r2SCAN run on amorphous HfO2 with 6.7 OH per nm², then modified (added HCl: 5.0 per nm²), recoil ejection of HfCl3 from the surface, HfCl₃ incl. shared ligands, outward surface-normal kick, 4 Hf-O, 1 Cl-Hf surface bonds, Hf 1.85 Å below the top atom, 1.19 nm² cell, 0 K (remark: not checked against measurements; a learned potential made the glass) finished: frozen-atom removal energy (to take neutral HfCl3 far away with every atom frozen) = 14.01 eV
r2SCAN run on clean Si(100)-p(2×2) buckled-dimer surface after addition of 1.7 Br atoms per nm², recoil ejection of Br from the surface, T = 0 K, cell area A = 1.18 nm², outward recoil ⊥ surface, outermost Br bound to 1 surface Si (remark: this method missed its lab check on differences between elements' cohesive energies) finished: frozen-atom removal energy (to take neutral Br far away with every atom frozen) = 3.64 eV